{"formula": "ferroelectric orthorhombic HfO2", "case": "fluorine–nitrogen complex (F_O–N_O), charge +1, spin 1/2, on the O site with 3 Hf at a mean 2.10 Å and the O site with 3 Hf at a mean 2.10 Å, about C1 symmetry, nucleus: O with 3 Hf at 2.03 to 2.17 Å, 2.63 Å from the atom with the most spin", "xc": "PBEsol on HSE06 geometries", "remark": "the electron may be partly the host's own", "isotropic ¹⁷O hyperfine constant A_iso [MHz]": -13.6, "anisotropic ¹⁷O hyperfine coupling constant b (A∥ = a + 2b) [MHz]": -10.2, "e²qQ/h for ¹⁷O [MHz]": 1.60, "∫(ρ↑ − ρ↓) dV over the atom's Voronoi cell [electrons]": 0.064}
{"formula": "θ-Al2O3", "sg": "C2/m", "case": "Hf on Al's site next to a vacancy of Al, charge +1, spin 3/2, on the Al site with 4 O at a mean 1.77 Å and the Al site with 4 O at a mean 1.77 Å, about Cs symmetry, nucleus: O with 3 Al at 1.76 to 1.89 Å, 2.46 Å from the atom with the most spin, mean of 2 alike", "xc": "HSE06", "remark": "the ground state is unsure", "isotropic ¹⁷O hyperfine constant A_iso [MHz]": -9.32, "anisotropic ¹⁷O hyperfine coupling constant b (A∥ = a + 2b) [MHz]": -6.08, "e²qQ/h for ¹⁷O [MHz]": 1.83, "nuclear quadrupole coupling asymmetry η": 0.63, "∫(ρ↑ − ρ↓) dV over the atom's Voronoi cell [electrons]": 0.101, "integrated s spin density inside the atomic PAW sphere [electrons]": 0.004}